DFT results

* TaNbO5 in Pm, W substituting for Ta, under +2.4% of biaxial strain in the (001) plane (on the ordered crystal's own axes), 1 in 4: DFT-LDA (remark: doubtful: it includes the strain energy of another functional's geometry) energy of substitution 2.88 eV
* SnSiGe$_{2}$ in R3m, no. 160, neutral germanium antisite on the silicon site (Ge$_{Si}$), 28-atom cell, chemical potentials of the pure elements: GGA-PBE formation energy E$_{f}$ -0.16 eV